Relaxed structures from a DFT study of interstitial H at the Sb core of the 30° Shockley partial in AlSb (F-43m)

They can include metastable forms and reference structures, such as a clean host or a free molecule. Learned potentials proposed many of the starting structures, and made any amorphous part.

The defect in the dipole's cell (Al288HSb288, charge -1), relaxed in r2SCAN:
577
Lattice="23.3494 -21.4254 1.0394 22.1577 21.4254 -0.9375 0 0 17.4789" pbc="T T T"
Sb 13.613 10.232 -0.411
Al 16.154 11.118 -0.27
Al 31.298 11.143 -0.323
Sb 18.726 6.665 -0.224
Sb 26.314 6.665 -0.181
Al 21.254 7.55 -0.184
Al 28.829 7.552 -0.237
Sb 21.23 10.226 -0.194
Sb 28.795 10.224 -0.237
Al 23.755 11.115 -0.185
Sb 16.185 13.802 -0.238
Al 18.724 14.69 -0.156
Al 26.275 14.685 -0.169
Al 26.389 3.992 -0.124
Sb 23.757 13.791 -0.141
Sb 18.792 17.367 -0.061
Sb 26.301 17.36 -0.079
Al 21.331 18.276 -0.03
Al 29.275 -3.122 0.246
Al 14.132 -3.126 0.276
Sb 34.469 -3.915 0.411
Al 11.686 -6.849 0.514
Al 34.449 -6.62 0.517
Sb 11.711 -4.225 0.539
Sb 9.139 -7.63 0.654
Al 6.646 -3.147 0.795
Al 37.029 -3.071 0.909
Sb 6.659 -0.459 1.004
Al 4.221 0.48 1.079
Sb 44.897 -0.468 1.175
Al 42.4 0.441 1.236
Sb 4.6 3.138 1.327
Sb 37.197 -0.41 1.368
Al 7.174 4.002 1.396
Sb 7.238 6.683 1.494
Al 37.581 4.078 1.617
Sb 37.623 6.74 1.657
Al 9.796 7.53 1.682
Al 12.347 11.159 1.749
Sb 12.425 3.029 1.794
Sb 35.075 3.256 1.809
Al 32.59 7.619 1.807
Sb 32.572 10.278 1.837
Al 14.95 3.973 1.922
Sb 14.906 6.658 1.851
Sb 30.098 6.676 1.939
Al 17.441 7.55 1.946
Sb 17.429 10.231 1.928
Sb 20.072 3.103 2.049
Al 30.163 4 2.002
Sb 22.525 6.661 2.009
Al 25.046 7.548 2.004
Sb 25.013 10.221 1.996
Al 19.962 11.118 1.989
Al 27.532 11.106 1.956
Sb 19.979 13.796 2.032
Sb 27.52 13.776 1.997
Sb 32.748 -0.457 2.115
Sb 27.658 3.103 2.064
Al 22.594 3.987 2.069
Al 22.507 14.69 2.054
Al 25.081 18.276 2.131
Sb 10.382 -0.703 2.166
Sb 17.699 -0.459 2.236
Sb 25.313 -0.465 2.209
Al 12.805 0.379 2.153
Al 20.212 0.432 2.212
Al 27.821 0.431 2.174
Sb 22.558 17.366 2.15
Sb 20.401 -18.303 2.397
Al 22.921 -17.396 2.361
Sb 22.995 -14.72 2.441
Al 22.996 -6.694 2.441
Sb 22.935 -4.021 2.363
Al 17.869 -3.127 2.387
Al 25.456 -3.135 2.371
Al 17.976 -13.808 2.506
Al 25.524 -13.83 2.45
Sb 25.551 -11.152 2.478
Sb 17.981 -11.138 2.531
Al 20.498 -10.252 2.48
Al 28.084 -10.267 2.524
Sb 20.476 -7.58 2.457
Sb 28.078 -7.589 2.492
Al 15.421 -6.7 2.54
Sb 15.369 -4.03 2.472
Sb 30.57 -4.017 2.472
Al 33.096 -3.081 2.527
Al 30.611 -6.695 2.573
Al 35.06 0.717 2.617
Sb 33.17 -11.194 2.678
Al 12.94 -10.288 2.68
Sb 12.924 -7.629 2.718
Sb 35.719 -7.566 2.733
Al 10.404 -3.312 2.678
Al 7.873 -6.764 2.856
Sb 7.882 -4.106 2.928
Al 38.268 -6.709 2.976
Sb 38.327 -4.029 3.069
Al 8.125 0.444 3.084
Al 40.89 -3.15 3.172
Sb 3.055 -0.467 3.269
Al 0.571 0.452 3.318
Sb 41.152 -0.479 3.403
Al 38.656 0.396 3.505
Sb 8.488 3.079 3.573
Sb 38.803 3.098 3.752
Al 11.079 3.886 3.915
Sb 11.076 6.596 3.898
Al 36.371 7.61 3.864
Al 33.872 4.178 4.005
Sb 33.832 6.816 3.998
Al 13.609 7.536 4.012
Sb 13.614 10.235 3.961
Al 31.313 11.136 4.044
Sb 18.724 6.664 4.147
Al 28.835 7.563 4.128
Sb 28.801 10.234 4.131
Al 16.152 11.125 4.101
Sb 16.175 13.81 4.136
Sb 16.252 3.098 4.152
Sb 31.431 3.103 4.173
Al 18.786 3.988 4.216
Al 26.388 3.991 4.241
Sb 26.322 6.666 4.185
Al 21.254 7.55 4.187
Sb 21.232 10.227 4.175
Al 23.757 11.118 4.185
Sb 23.768 13.795 4.227
Al 18.715 14.691 4.219
Al 26.29 14.69 4.199
Al 31.529 0.407 4.324
Sb 23.877 3.102 4.262
Sb 18.772 17.368 4.322
Sb 26.34 17.369 4.285
Al 21.308 18.274 4.348
Sb 21.531 -0.46 4.385
Sb 29.03 -0.466 4.402
Al 16.41 0.43 4.411
Al 24.037 0.431 4.377
Sb 24.16 -18.294 4.543
Al 21.661 -3.131 4.536
Sb 13.886 -0.479 4.495
Al 19.146 -17.404 4.599
Al 26.698 -17.39 4.558
Sb 26.782 -14.713 4.641
Al 21.735 -13.828 4.633
Sb 24.265 -7.587 4.634
Al 19.212 -6.695 4.643
Sb 19.152 -4.024 4.566
Sb 26.737 -4.03 4.578
Al 29.262 -3.128 4.621
Sb 19.216 -14.724 4.673
Al 29.324 -13.831 4.707
Sb 21.755 -11.151 4.662
Sb 29.363 -11.148 4.724
Al 16.724 -10.255 4.727
Al 24.279 -10.262 4.658
Sb 16.7 -7.588 4.709
Al 26.793 -6.703 4.663
Al 14.106 -3.144 4.659
Sb 14.218 -11.162 4.833
Al 31.906 -10.263 4.838
Sb 31.921 -7.566 4.782
Sb 34.487 -3.914 4.775
Al 11.639 -6.711 4.898
Al 34.455 -6.62 4.883
Sb 11.607 -4.027 4.934
Sb 9.136 -7.624 5.024
Al 6.708 -3.164 5.158
Al 35.119 0.716 5.232
Al 37.069 -3.104 5.257
Sb 6.935 -0.481 5.305
Al 4.421 0.45 5.408
Sb 44.812 -0.468 5.58
Al 42.317 0.444 5.648
Sb 37.431 -0.478 5.716
Sb 4.634 3.125 5.686
Al 7.196 3.998 5.753
Sb 7.249 6.681 5.853
Al 37.607 4.081 5.958
Sb 37.631 6.742 6.029
Al 9.802 7.534 6.049
Sb 35.118 3.233 6.134
Al 12.347 11.164 6.12
Sb 12.399 3.034 6.194
Sb 14.9 6.651 6.227
Al 32.584 7.628 6.211
Sb 32.571 10.284 6.222
Al 14.947 3.964 6.308
Al 30.152 4.005 6.339
Sb 30.092 6.68 6.308
Al 17.439 7.546 6.318
Sb 17.429 10.228 6.295
Al 27.535 11.107 6.327
Sb 20.087 3.108 6.417
Sb 27.649 3.104 6.432
Al 22.606 3.992 6.438
Sb 22.533 6.666 6.377
Al 25.053 7.55 6.37
Sb 25.017 10.223 6.365
Al 19.964 11.116 6.357
Sb 19.984 13.793 6.397
Sb 27.522 13.777 6.372
Al 22.512 14.69 6.42
Sb 32.965 -0.396 6.469
Sb 22.57 17.367 6.509
Al 25.095 18.28 6.487
Sb 17.775 -0.464 6.558
Sb 25.282 -0.468 6.588
Al 20.271 0.438 6.552
Al 27.779 0.431 6.569
Al 22.906 -17.394 6.737
Sb 22.932 -4.024 6.735
Al 17.888 -3.135 6.744
Al 25.451 -3.137 6.742
Al 12.667 0.406 6.746
Sb 20.382 -18.301 6.773
Sb 22.988 -14.718 6.813
Al 25.516 -13.82 6.824
Sb 25.551 -11.143 6.848
Sb 20.474 -7.581 6.831
Al 22.994 -6.696 6.812
Sb 15.389 -4.045 6.826
Sb 30.595 -3.994 6.836
Al 17.982 -13.806 6.873
Sb 17.982 -11.137 6.904
Al 20.499 -10.253 6.852
Al 28.086 -10.257 6.897
Sb 28.087 -7.577 6.862
Al 15.435 -6.715 6.9
Al 30.623 -6.677 6.939
Al 33.127 -3.047 6.884
Sb 33.172 -11.191 7.047
Al 12.943 -10.297 7.022
Sb 12.935 -7.64 7.026
Sb 35.715 -7.562 7.106
Al 7.876 -6.768 7.234
Al 10.384 -3.281 7.223
Sb 7.871 -4.109 7.332
Al 38.261 -6.704 7.358
Sb 38.307 -4.022 7.467
Al 40.867 -3.139 7.556
Sb 3.116 -0.46 7.563
Al 0.622 0.453 7.635
Al 8.008 0.472 7.595
Sb 10.384 -0.663 7.828
Sb 41.052 -0.462 7.828
Al 38.549 0.471 7.966
Sb 8.467 3.107 7.96
Sb 38.785 3.145 8.138
Al 36.366 7.618 8.234
Al 11.07 3.91 8.315
Al 33.87 4.057 8.349
Sb 11.07 6.614 8.274
Sb 13.615 10.241 8.329
Sb 33.857 6.728 8.358
Al 13.609 7.545 8.386
Al 31.301 11.143 8.417
Sb 16.284 3.106 8.522
Sb 31.395 3.132 8.532
Sb 18.736 6.677 8.516
Al 28.831 7.554 8.502
Sb 21.235 10.233 8.546
Sb 28.797 10.226 8.503
Al 16.157 11.123 8.47
Sb 16.186 13.806 8.501
Al 31.611 0.468 8.611
Sb 23.88 3.102 8.636
Al 18.807 4.003 8.584
Al 26.392 3.994 8.614
Sb 26.317 6.667 8.558
Al 21.264 7.558 8.556
Al 23.761 11.12 8.555
Sb 23.763 13.795 8.598
Al 18.725 14.692 8.583
Al 26.282 14.688 8.57
Sb 29.103 -0.455 8.736
Al 16.587 0.447 8.749
Sb 18.793 17.368 8.679
Sb 26.309 17.362 8.658
Al 21.331 18.277 8.711
Sb 14.131 -0.495 8.812
Sb 21.522 -0.46 8.763
Al 24.024 0.43 8.758
Sb 24.173 -18.294 8.902
Al 26.712 -17.393 8.915
Sb 19.146 -4.024 8.94
Sb 26.747 -4.019 8.945
Al 21.657 -3.13 8.907
Al 19.145 -17.397 8.978
Sb 19.215 -14.719 9.047
Sb 26.787 -14.716 9.001
Al 21.734 -13.825 9.007
Sb 21.758 -11.148 9.033
Al 24.282 -10.257 9.031
Sb 24.27 -7.582 9.004
Al 19.204 -6.695 9.015
Al 26.799 -6.695 9.031
Al 14.155 -3.173 9.027
Al 29.275 -3.122 8.984
Al 29.33 -13.84 9.072
Sb 29.364 -11.154 9.091
Al 16.714 -10.258 9.099
Sb 16.69 -7.589 9.086
Sb 14.196 -11.138 9.211
Al 31.903 -10.261 9.205
Sb 31.916 -7.565 9.152
Sb 34.468 -3.914 9.151
Al 11.696 -6.86 9.257
Al 34.448 -6.619 9.256
Sb 11.72 -4.231 9.28
Sb 9.145 -7.629 9.395
Al 6.657 -3.15 9.534
Al 37.028 -3.07 9.649
Sb 6.718 -0.46 9.721
Al 4.264 0.477 9.807
Sb 44.892 -0.468 9.919
Al 42.396 0.443 9.978
Sb 37.194 -0.41 10.108
Sb 4.613 3.138 10.064
Al 7.186 4.002 10.143
Sb 7.242 6.685 10.231
Al 37.58 4.078 10.358
Sb 37.623 6.739 10.4
Al 9.794 7.548 10.423
Sb 12.452 3.062 10.549
Sb 35.074 3.256 10.55
Al 32.592 7.624 10.548
Al 12.349 11.165 10.491
Sb 14.918 6.675 10.593
Sb 32.574 10.284 10.579
Al 14.978 3.994 10.675
Al 30.164 4.002 10.742
Sb 22.535 6.671 10.749
Sb 30.1 6.679 10.679
Al 17.453 7.563 10.688
Al 25.055 7.556 10.743
Sb 17.435 10.241 10.668
Sb 25.022 10.23 10.737
Al 19.968 11.125 10.728
Al 27.54 11.117 10.697
Sb 27.533 13.788 10.737
Sb 10.483 -0.654 10.771
Sb 20.09 3.112 10.791
Sb 27.659 3.105 10.803
Al 22.608 3.997 10.809
Sb 19.983 13.802 10.771
Al 22.512 14.694 10.793
Sb 25.312 -0.462 10.947
Sb 32.744 -0.456 10.855
Al 20.285 0.442 10.944
Al 27.821 0.432 10.913
Sb 22.564 17.37 10.888
Al 25.089 18.279 10.869
Sb 17.798 -0.459 10.966
Al 12.895 0.433 10.963
Sb 20.4 -18.302 11.137
Al 22.92 -17.395 11.101
Sb 22.938 -4.019 11.103
Al 17.891 -3.13 11.125
Al 25.458 -3.133 11.11
Sb 22.994 -14.719 11.181
Al 17.976 -13.808 11.246
Al 25.523 -13.828 11.192
Sb 25.55 -11.151 11.218
Al 20.499 -10.252 11.22
Sb 20.478 -7.58 11.198
Sb 28.077 -7.586 11.232
Al 22.997 -6.692 11.18
Sb 15.391 -4.038 11.225
Sb 30.569 -4.016 11.212
Sb 17.982 -11.138 11.272
Al 28.083 -10.265 11.265
Al 15.431 -6.707 11.281
Al 30.61 -6.693 11.313
Al 33.095 -3.081 11.266
Sb 33.169 -11.181 11.416
Al 12.94 -10.272 11.427
Al 10.424 -3.263 11.404
Al 35.057 0.717 11.358
Sb 12.925 -7.608 11.474
Sb 35.72 -7.561 11.473
Al 7.888 -6.747 11.597
Al 38.269 -6.707 11.716
Sb 7.905 -4.085 11.666
Sb 38.328 -4.027 11.809
Al 8.204 0.45 11.79
Al 40.89 -3.149 11.912
Sb 3.08 -0.464 11.994
Al 0.589 0.452 12.05
Sb 41.149 -0.479 12.144
Al 38.653 0.396 12.245
Sb 8.513 3.085 12.309
Sb 38.803 3.097 12.492
Sb 11.077 6.621 12.63
Al 36.37 7.614 12.604
Al 11.095 3.918 12.672
Al 33.872 4.179 12.745
Sb 33.832 6.818 12.739
Sb 13.617 10.242 12.701
Al 13.614 7.544 12.755
Al 16.155 11.13 12.842
Al 31.32 11.156 12.784
Sb 16.281 3.112 12.895
Sb 31.43 3.105 12.913
Sb 18.735 6.678 12.888
Sb 26.327 6.672 12.926
Al 21.263 7.56 12.928
Al 28.84 7.572 12.869
Sb 21.238 10.236 12.915
Sb 28.809 10.245 12.871
Al 23.763 11.125 12.925
Sb 16.178 13.814 12.876
Al 26.295 14.697 12.938
Sb 23.882 3.106 13.005
Al 18.804 4.005 12.957
Al 26.392 3.997 12.982
Sb 23.773 13.801 12.966
Al 18.718 14.693 12.959
Sb 26.348 17.375 13.023
Sb 21.548 -0.456 13.141
Sb 29.026 -0.465 13.144
Al 16.529 0.449 13.123
Al 24.049 0.435 13.124
Al 31.525 0.408 13.065
Sb 18.776 17.37 13.061
Al 21.312 18.275 13.086
Sb 14.056 -0.436 13.211
Sb 24.165 -18.294 13.28
Al 19.146 -17.403 13.339
Al 26.704 -17.393 13.296
Sb 19.16 -4.022 13.311
Sb 26.736 -4.027 13.319
Al 21.667 -3.128 13.278
Sb 19.216 -14.724 13.414
Sb 26.785 -14.715 13.379
Al 21.735 -13.827 13.374
Al 29.326 -13.831 13.446
Sb 21.755 -11.15 13.403
Al 24.279 -10.26 13.399
Sb 24.264 -7.585 13.375
Al 19.215 -6.693 13.384
Al 26.792 -6.701 13.403
Al 14.128 -3.097 13.391
Al 29.261 -3.127 13.362
Sb 29.364 -11.147 13.462
Al 16.725 -10.254 13.468
Sb 16.704 -7.587 13.454
Sb 31.921 -7.563 13.522
Sb 34.487 -3.912 13.515
Sb 14.218 -11.156 13.574
Al 31.905 -10.259 13.579
Al 11.641 -6.636 13.644
Al 34.455 -6.619 13.623
Sb 11.604 -3.932 13.694
Sb 9.15 -7.599 13.766
Al 6.718 -3.154 13.897
Al 37.069 -3.104 13.997
Sb 6.981 -0.475 14.018
Al 35.117 0.716 13.973
Al 4.456 0.445 14.13
H 11.075 -0.118 14.171
Sb 44.82 -0.467 14.31
Al 42.323 0.444 14.383
Sb 4.639 3.121 14.422
Sb 37.43 -0.477 14.456
Al 7.199 3.993 14.488
Sb 7.253 6.678 14.588
Al 37.608 4.081 14.696
Sb 37.632 6.742 14.767
Al 9.804 7.536 14.789
Sb 12.389 3.023 14.907
Sb 35.118 3.233 14.873
Al 32.584 7.633 14.95
Al 12.348 11.165 14.86
Al 14.93 3.942 15.046
Sb 14.897 6.636 14.963
Sb 30.093 6.683 15.048
Sb 17.428 10.225 15.035
Sb 32.571 10.291 14.961
Al 12.329 0.337 15.145
Al 30.152 4.007 15.079
Sb 22.534 6.668 15.118
Al 17.433 7.542 15.057
Al 25.054 7.552 15.11
Sb 25.018 10.225 15.105
Al 19.962 11.115 15.097
Al 27.535 11.111 15.067
Sb 19.984 13.793 15.136
Sb 27.522 13.78 15.112
Sb 32.964 -0.397 15.208
Sb 20.088 3.11 15.161
Sb 27.65 3.105 15.174
Al 22.606 3.994 15.18
Al 22.512 14.691 15.158
Sb 22.572 17.368 15.247
Al 25.097 18.282 15.225
Sb 17.786 -0.458 15.322
Sb 25.279 -0.466 15.34
Al 20.275 0.44 15.309
Al 27.777 0.432 15.315
Sb 20.385 -18.301 15.511
Al 22.909 -17.395 15.474
Sb 22.931 -4.021 15.48
Al 17.882 -3.128 15.482
Al 25.45 -3.136 15.485
Sb 22.99 -14.718 15.552
Al 17.982 -13.804 15.613
Al 25.518 -13.821 15.562
Sb 17.983 -11.135 15.646
Sb 25.552 -11.144 15.587
Al 20.499 -10.25 15.593
Al 28.087 -10.258 15.636
Sb 20.474 -7.578 15.575
Sb 28.087 -7.577 15.602
Al 15.433 -6.7 15.638
Al 22.993 -6.694 15.554
Sb 15.383 -4.033 15.567
Sb 30.595 -3.994 15.576
Al 33.126 -3.047 15.624
Al 30.623 -6.678 15.681
Sb 33.172 -11.189 15.787
Al 12.939 -10.278 15.756
Sb 12.929 -7.617 15.759
Sb 35.716 -7.561 15.846
Al 7.874 -6.756 15.973
Al 10.358 -3.192 16.007
Al 38.262 -6.703 16.098
Sb 7.87 -4.1 16.073
Sb 38.309 -4.021 16.206
Al 40.869 -3.139 16.294
Sb 3.126 -0.458 16.286
Al 0.629 0.451 16.365
Al 7.965 0.456 16.363
Sb 41.057 -0.462 16.564
Al 38.553 0.471 16.704
Sb 8.445 3.096 16.697
Sb 10.318 -0.616 16.777
Sb 38.787 3.145 16.876
Al 11.055 3.882 17.026
Sb 11.065 6.594 17.009
Al 36.366 7.618 16.969
Al 33.871 4.057 17.087
Sb 33.857 6.729 17.095
Al 13.602 7.533 17.119
Sb 16.264 3.08 17.258
Sb 31.395 3.132 17.271
Al 18.784 3.988 17.321
Sb 13.978 -0.483 17.388
Al 31.612 0.469 17.352
Sb 23.876 3.101 17.378
Sb 21.504 -0.459 17.527
Sb 29.105 -0.455 17.478
Al 16.467 0.403 17.472
Al 24.01 0.429 17.51
Sb 24.174 -18.296 17.64
Al 26.713 -17.395 17.65
Al 19.147 -17.398 17.717
Sb 26.788 -14.718 17.738
Al 21.735 -13.825 17.746
Sb 24.271 -7.583 17.743
Sb 19.137 -4.017 17.683
Sb 26.748 -4.02 17.686
Al 21.649 -3.13 17.651
Sb 19.216 -14.719 17.786
Al 29.333 -13.843 17.808
Sb 29.365 -11.157 17.83
Sb 21.759 -11.149 17.772
Al 16.712 -10.253 17.838
Al 24.283 -10.258 17.77
Sb 16.685 -7.582 17.825
Al 19.199 -6.689 17.757
Al 26.799 -6.696 17.771
Sb 14.195 -11.137 17.94
Al 31.905 -10.265 17.947
Sb 31.917 -7.568 17.893
